Simulation summary

Compound & Symmetry & System & Functional & Remark & Result \\
\hline
Ir$_4$SiZn$_3$ & I4/mmm, no. 139 & - & DFT (r2SCAN) & - & density 15.51 g/cm³; energy above competing phases 3 meV/atom; states at Fermi level 0.23 per eV per atom \\
CdIn4Sb4Se & R3m & - & r²SCAN+rVV10 & - & volume 33.6 Å³/atom \\
GdInPd$_2$ & Fm$\bar{3}$m, no. 225 & - & PBEsol, harmonic & - & lowest optical phonon at Γ (negative if imaginary) by PBEsol 73 cm⁻¹; highest phonon at Γ without the LO shift by PBEsol 139 cm⁻¹; lowest phonon among the waves that double the cell (negative if imaginary) by PBEsol 34 cm⁻¹; most imaginary phonon (negative, or 0 if there is none) by PBEsol -10 cm⁻¹; top of the phonon spectrum by PBEsol 153 cm⁻¹ \\
Fe$_2$Si$_2$Zr & Pbcm, no. 57 & - & DFT (r2SCAN) & - & bulk modulus 158 GPa \\
BaLi$_2$Te$_2$ & I4/mmm, no. 139 & - & TASK & - & computed band gap 2.71 eV \\
AlNi$_4$ (101) & P4/mmm, no. 123 & - & DFT (r2SCAN) & - & surface energy 2.62 J/m2 \\
CaNi3AgB(0001) & P6/mmm, No. 191 & - & DFT (r2SCAN) & - & adsorption energy of CO by r2SCAN -1.98 eV \\
In2Al4O9 & P-3c1 & interstitial Li & DFT (r2SCAN) & may include the filling of a band & binding energy of one added Li atom -0.83 eV; voltage for one added Li atom -0.83 V \\